Computed values

Compound  System  Theory  Remark  Result
aqueous conversion of [Ti(C3H3O4)2(OH)2(H2O)] (distorted octahedral, singlet, ligand bound by 3 carboxyl O, protonated at carboxyl O ×2) to [Ti(C3H2O4)(C3H3O4)(OH)(H2O)2] (octahedral, singlet, ligand bound by 3 carboxyl O, protonated at carboxyl O)  balanced by liquid water; ligand, in any protonation state: malonate  r²SCAN-D4/SMD//B3LYP-D4 with no outer waters  not checked against measurements  standard Gibbs energy change at 25 °C 2.0 kJ mol⁻¹
bare InP(110) following hydrogen adsorption, 10.9 × 10¹⁴ cm⁻² H added  reaction 1/2 H2(g) → H(surface), cell area 1.47 nm²  (RPA+rSE)@PBEsol//r²SCAN+rVV10  r2SCAN+rVV10 missed its lab check on metals; a rebuilt layer, which a real surface needn't reach  average reaction energy from zero to this coverage -0.02 eV
adsorbed SnBr4 on bare Cu(111)  coverage 1.14 per nm², reacted: split into SnBr2 (on Cu) and 2 × Br (on Cu), 2 Br-Sn bonds opened  r²SCAN+rVV10  -  min. d(Sn–Cu), adsorbate Sn to surface Cu 2.60 Å; min. d(Br–Cu), adsorbate Br to surface Cu 2.49 Å
hydroxylated m-HfO2(-111) slab with 2.3 singly coordinated and 2.3 bridge-bonded OH groups per nm² of surface  Zr atom (in Cl3Zr; bonded to 3 Cl, and to 3 O of the surface) of reacted ZrCl4 (split into Cl3Zr (on Hf and O) and Cl (on Hf)), θ = 0.76 nm⁻²  PBEsol ΔSCF on r²SCAN+rVV10 geometries  its lab check passed, but had no case like this; its calibration, in a metal, may not carry over; other products may be lower; less sure for a transition metal in a compound  Zr 3d5/2 XPS binding energy referred to the vacuum level of the surface before adsorption and calibrated to a single measured peak 186.79 eV
gas-phase reaction MoHI3 → MoI2 + HI  -  ωB97M-V//PBE0-D3(BJ)  not checked against measurements  heat of reaction at 298 K (ΔH, negative if exothermic) 174.3 kJ mol⁻¹; Gibbs energy change on reaction at 298 K and 1 bar 129 kJ mol⁻¹; Gibbs energy change on reaction at 500 K and 1 bar 96 kJ mol⁻¹; Gibbs energy change on reaction at 700 K and 1 bar 64 kJ mol⁻¹
F in place of one Rh atom 3.7 Å below the Rh(100) surface  -  BEEF-vdW on rescaled rev-vdW-DF2 geometries  the same calculation in rev-vdW-DF2 missed its lab check on pure metals  substitution energy ΔE_sub (F source: HF gas minus 0.5 H2, Rh sink: solid Rh) 3.49 eV
free-standing (210) slab of antipolar orthorhombic (Pbca) ZrO2 with 8 cation layers  indexed with a = 10.1 Å, b = 5.3 Å, c = 5.1 Å, no adsorbates  r²SCAN+rVV10  not checked against measurements  mean bond distance from surface O to its 2 nearest-neighbor cations 2.00 Å; mean Bader charge of 2-coordinate oxygen at the surface -1.25 e; mean bond distance from surface O to its 3 nearest-neighbor cations 2.12 Å; mean Bader charge of 3-coordinate oxygen at the surface -1.32 e
am-InGaZnO4  O atom (bonded to 2 Ga and 1 Zn; 3.42 Å from the defect) at interstitial H (charge -1; as a hydroxyl; nearest metals Ga at 2.5 Å, Ga at 2.7 Å, In at 2.7 Å, Zn at 2.7 Å and Ga at 2.8 Å)  r²SCAN  not checked against measurements; a learned potential made the glass; it may ionize in a larger cell; metals trap two of the electrons, and in HSE06 such forms are almost never as stable as charge +1; includes a lasting rearrangement of the glass; without the cell's charged background, about 0.2 eV higher per unit of positive charge; with the core hole its sign may differ  O 1s binding energy shift in the initial-state approximation, relative to the O mean in the pristine film 0.60 eV; initial-state O 1s core-level shift (CLS) from the same atom's binding energy in the pristine structure 0.09 eV